DFT results

Task: estimate the DFT-PBEsol result for Mg3MnO4 (Pm-3m, No. 221) (+2% biaxial strain in the (001) plane).
Answer: D_calc 4.016 g cm⁻³, nearest-neighbor distance averaged over all atoms 2.098 Å, shortest Mg–X distance (X in the first shell) 2.098 Å, first-shell Mg bond distance (max.) 2.174 Å and strain perpendicular to the (001) plane -1.539 %

Q: What does DFT-PBE give for Mn2Co3Pd3 (P-4m2, No. 115)?
A: The D_calc is 9.371 g cm⁻³, the nearest-neighbor distance averaged over all atoms is 2.594 Å, the cell parameter a is 3.810 Å, the unit-cell parameter c is 7.396 Å and the average distance from the Pd site to its 12 nearest neighbors is 2.688 Å.

Task: estimate the DFT-PBE result for NbVMn (Imma, No. 74).
Answer: D_calc 7.711 g cm⁻³, nearest-neighbor distance averaged over all atoms 2.588 Å, cell parameter a 4.981 Å, lattice parameter b 5.011 Å, unit-cell parameter c 6.859 Å and average distance from the Nb site to its 16 nearest neighbors 2.933 Å

Q: What does DFT-r2SCAN give for Cu3Au-type MnPd3?
A: The D_calc is 10.46 g cm⁻³, the nearest-neighbor distance averaged over all atoms is 2.759 Å, the cell parameter a is 3.902 Å and the average distance from the Pd site to its 12 nearest neighbors is 2.759 Å.